Computed values

InAlS3 in No. 8 ([010] axis strained uniaxially by -3%) was studied in PBE+D3(BJ), where its frequency of the lowest Γ-point optical mode (negative values denote imaginary frequencies) equals 49.35 cm-1, its ε_∞ (isotropic average) equals 6.846 and its n_∞ (orientational average) equals 2.616.

Within PET-OMat-S (machine-learned potential), Li3SbTe4 in Amm2 is found to have a volume per atom of 26.0 Å³/atom.

CdHgZnSe3 in No. 44 ([100] axis strained uniaxially by -1.5%) was studied in PBE, where its volume per atom equals 28.0 Å³/atom.

Ni2AlAs in No. 26 ((010) in-plane biaxial strain of -1%) was studied in PBE, where its theoretical energy gap equals 0.00 eV.

Within PBEsol, Rb2Ni3S4 in No. 69 ([010] axis strained uniaxially by -0.75%) is found to have a m_e* of 1.06 m_0.

CdZnS2 in P-4m2 (on the lattice of CdZnSe2) was studied in PBE0, where its theoretical lowest direct band-gap energy E_dir equals 2.855 eV.

MnPTe3 in No. 12 was studied in SevenNet-0 (machine-learned potential) (remark: doubtful: it includes the strain energy of another functional's geometry), where its ΔH_f equals 0.00 eV atom⁻¹.

Within PBEsol, NbMnCoGa in No. 216 (remark: without LO-TO splitting) is found to have a highest Γ-point phonon frequency of 268 cm-1.

Within MS2, Ga3Al3As3Bi2Sb in No. 8 (remark: doubtful: it includes the strain energy of another functional's geometry) is found to have a ΔH_f of -0.20 eV atom⁻¹.

Within LDA, MgCd2Zn3Se6 in No. 157 ([1-100] axis strained uniaxially by -1.2%) is found to have a directional harmonic mean hole mass ⟨1/m_h*⟩⁻¹ of 0.260 m_0, a strain energy E_s of 0.642 meV per atom and a stress along the uniaxial loading direction (positive for tension) of -0.724 GPa.

Within HSE06@PBE, an isolated sheet of ZrSSe is found to have a theoretical energy gap of 1.72 eV.

Mn2PtPd5 in P4/mmm (-1.6% biaxial strain in the (110) plane) was studied in PBEsol, where its electronic density of states near the Fermi level (within about 0.2 eV) equals 1.061 states/eV per atom, its spin polarization around the Fermi energy equals 12.17 %, its highest spin magnetic moment among all atomic sites equals 3.779 μ_B, its strain energy E_s equals 7.755 meV per atom and its mean in-plane normal stress in the tension-positive convention equals -5.416 GPa.

Nb2As3 in No. 12 was studied in rSCAN (remark: doubtful: the average over energy may be far from the value at the Fermi level itself, and can even change the other way), where its electronic density of states near the Fermi level (within about 0.2 eV) equals 0.467 states/eV per atom.

Nb2WMoSi8 in No. 35 was studied in PBEsol, where its theoretical energy gap equals 0.00 eV.

Mg3ZnO4 in No. 65 was studied in MACE-MPA-0 (machine-learned potential), where its volume per atom equals 9.8 Å³/atom.

FeCoB in No. 57 (+1.5% [001] uniaxial strain, lateral dimensions fixed) was studied in MACE-MPA-0 (machine-learned potential), where its strain energy E_s equals 2.288 meV per atom and its stress along the uniaxial loading direction (positive for tension) equals 5.531 GPa.